DFT (r2SCAN) run on cubic Au3VTe4 (P-43m) finished: calculated band gap = 0.6 eV
DFT (PBEsol) run on HfNbSi2C4 (P3m1), -2.25% biaxial strain in the (0001) plane, other dimensions held finished: density of states within about 0.2 eV of the Fermi energy = 0.384 states/eV per atom, E(ε) − E(0) = 17.65 meV per atom, direction-averaged in-plane stress σ_ip (positive for tension) = -10.51 GPa
hybrid DFT (HSE06) run on BaSrAl4O8 (P-31m) finished: calculated lowest direct bandgap = 6.205 eV
DFT (PBEsol) run on tetragonal ordered CdS0.25Se0.25Te0.5 (P-42m) finished: C13 = 41.77 GPa, C33 = 58.79 GPa, C44 = 19.92 GPa, Poisson's ratio (Hill) = 0.361, polycrystalline longitudinal sound velocity = 3.465 km/s, transverse wave speed c_T in a polycrystalline solid = 1.618 km/s
hybrid DFT (HSE06) run on orthorhombic ordered Cs0.25Rb0.5Li0.25F (Imm2) (remark: without LO-TO splitting) finished: highest Γ-point phonon frequency = 360 cm^-1
hybrid DFT (HSE06) run on MoRuIrO6 (P3m1) finished: average volume per atom = 10 Å3/atom
PBEsol+DMFT run on rhombohedral Cd2Fe3Si (R-3m) finished: largest local d moment surviving at long times in the paramagnet = 1.899 Bohr magnetons, highest instantaneous on-site magnetic moment of the d electrons = 2.335 Bohr magnetons, effective mass enhancement = 5.175
DFT (PBEsol) run on BeCd3Te4 (P-43m) finished: E_form = -0.3 eV atom⁻¹
rev-vdW-DF2 run on rhombohedral PtIr2Si4 (R-3m), under an applied pressure of 3 GPa finished: density of states within about 0.2 eV of the Fermi energy = 0.334 states/eV per atom
DFT (PBEsol) run on V5RhSi2 (P-4m2) finished: E_form = -0.6 eV atom⁻¹
vdW-DF3-opt1 run on trigonal ordered GeSSe0.5Te0.5 (P3m1) finished: E_form = -0.2 eV atom⁻¹
hybrid DFT (HSE06) run on rhombohedral ordered Cd0.6Zn0.4Se0.4Te0.6 (R3m), +0.75% (0001) biaxial strain finished: average volume per atom = 30 Å3/atom
HSEsol run on rhombohedral RbLaAu2Br6 (R3) finished: calculated band gap = 1.1 eV
r2SCAN+SOC run on trigonal Pt2Ag (P-3m1) finished: density of states within about 0.2 eV of the Fermi energy = 0.884 states/eV per atom, average Fermi velocity = 4.516 10⁵ m/s
hybrid DFT (HSE06) run on orthorhombic Ba2Ag3Ga (Pmm2) (remark: without LO-TO splitting) finished: highest Γ-point phonon frequency = 151 cm^-1
MACE-MPA-0 (machine-learned potential) run on rhombohedral Ta3N2 (R-3c) finished: average volume per atom = 12 Å3/atom